According to SevenNet-l3i5 (machine-learned potential), the (010) surface plane of monoclinic Pb₄SnS₅ (C2/m) (6.2-Å-thick slab) has a surface energy of 0.43 J/m². At the HSE06 hybrid DFT level, the (112̄0) surface plane of rhombohedral ordered GeS₀.₅Se₀.₂₅Te₀.₂₅ (R3m) (3.9-Å-thick slab) shows a surface energy of 0.12 J/m². According to PET-MAD-S 1.6 (machine-learned potential), the (001) surface of Ga2Al (P4/mmm) (6.1 Å film) has a surface energy of 0.69 J/m². At the DFT (PBEsol) level, the (112̄0) surface plane of trigonal ordered Hg₀.₂₅Zn₀.₇₅S₀.₂₅Te₀.₇₅ (P3m1) (6.4-Å-thick slab) shows a surface energy of 0.18 J/m². At the DFT (PBEsol) level, the (110) surface of ScPtPdIn (F-43m) (6.9 Å film) shows a surface energy of 1.32 J/m². According to BLYP, the (110) surface plane of L21 NbCo₂Ga (8.3-Å-thick slab) (remark: doubtful: it includes the strain energy of another functional's geometry) has a surface energy of 1.42 J/m². According to r2SCAN meta-GGA, the (110) surface of CdHgTe2 (I-42d) (13.8 Å film) has a surface energy of 0.21 J/m². According to MACE-MPA-0 (machine-learned potential), the (112̄0) surface plane of hexagonal TbGa₂ (P6/mmm) (8.4-Å-thick slab) has a surface energy of 1.16 J/m². At the PET-OMat-S (machine-learned potential) level, the (100) surface of Ru4NiSi5 (C2/m) (17.6 Å film) shows a surface energy of 1.37 J/m². According to r2SCAN meta-GGA, the (101) surface of Ti5MnRh4 (P4/mmm) (8.7 Å film) (remark: doubtful) has a surface energy of 2.41 J/m². At the HSEsol level, the (100) surface of ZrMo4 (I4/m) (10.7 Å film) (remark: doubtful: it includes the strain energy of another functional's geometry) shows a surface energy of 2.94 J/m². At the DFT (PBEsol) level, the (100) surface of Mg2CuInS4 (I-42m) (8.4 Å film) shows a surface energy of 1.14 J/m².